{"compound": "reaction of WOF4 with SiHCl3 to form WO(SiCl3)F3 and HF in the gas phase", "method": "ωB97X-D3(BJ)", "length of the first reactant's tungsten–fluorine bond undergoing reaction [Å]": 1.85, "MBO(W–F) for the reacting bond in the first reactant": 1.02, "Hirshfeld stockholder charge of the first reactant's tungsten atom [e]": 1.01, "H–Si interatomic distance for the bond undergoing reaction in the second reactant [Å]": 1.47, "second-reactant Mayer bond order for the H–Si bond that undergoes reaction": 0.94}
{"compound": "transition state for the gas-phase ligand-exchange reaction WOF4 + GeH4 → WH(O)F3 + GeH3F", "system": "singlet pathway", "method": "ωB97X-D3(BJ)", "bond-breaking W···F distance [Å]": 2.10, "MBO(W–F) for the breaking bond": 0.42, "bond-breaking Ge···H distance [Å]": 1.83, "MBO(Ge–H) for the breaking bond": 0.38, "distance between the W and H atoms of the bond being made [Å]": 1.82, "forming-bond W-H Mayer BO": 0.54}
{"compound": "activated complex in the gas-phase protolytic reaction between WH3F3 and H2 that yields WH4F2 and HF", "system": "singlet pathway", "method": "ωB97X-D3(BJ)", "bond-breaking W···F distance [Å]": 2.25, "MBO(W–F) for the breaking bond": 0.31, "H–H distance of the bond being broken [Å]": 1.16, "breaking H···H Mayer bond order": 0.32, "distance between the W and H atoms of the bond being made [Å]": 1.92, "forming-bond W-H Mayer BO": 0.53}
{"compound": "homogeneous gas reaction in which WOF4 and TiCl4 swap ligands to yield WOClF3 and TiCl3F", "method": "ωB97X-D3(BJ)", "length of the first reactant's tungsten–fluorine bond undergoing reaction [Å]": 1.85, "MBO(W–F) for the reacting bond in the first reactant": 1.02, "Hirshfeld stockholder charge of the first reactant's tungsten atom [e]": 1.01, "Ti–Cl interatomic distance for the bond undergoing reaction in the second reactant [Å]": 2.16, "second-reactant Mayer bond order for the Ti–Cl bond that undergoes reaction": 1.20, "charge on the titanium centre in the second reactant by Hirshfeld partitioning [e]": 0.42}